Simulation summary

| compound | space group | system | measured | method | formation energy per atom [eV atom⁻¹] |
|---|---|---|---|---|---|
| Po2S3 | No. 62 | - | - | r2SCAN+rVV10 | 0.02 |
| ScMg2Cu | P4/nmm | - | - | r2SCAN meta-GGA | -0.12 |
| CuBr2 | No. 12 | - | formation enthalpy -139 kJ/mol, or -0.48 eV/atom (298 K) | r2SCAN+D4 | -0.42 |
| HfRhGa5 | No. 123 | - | - | r2SCAN meta-GGA | -0.48 |
| ScPt4AgGe | No. 123 | non-spin-polarized | - | r2SCAN meta-GGA | -0.72 |
| Rb2AgBi | No. 63 | - | - | r2SCAN meta-GGA | -0.41 |
| Cd3Mn2O5 | No. 166 | - | - | r2SCAN+U | -1.57 |
| SrTi(BO3)2 | No. 167 | - | - | r2SCAN meta-GGA | -3.05 |
| K2Cd3Sn2 | No. 199 | non-spin-polarized | - | r2SCAN meta-GGA | -0.07 |
| MnTiN2 | No. 123 | - | - | r2SCAN meta-GGA | -1.27 |
| KPt2ScO6 | No. 63 | - | - | r2SCAN meta-GGA | -1.65 |
| TaWTe4 | No. 31 | - | - | r2SCAN+rVV10 | -0.26 |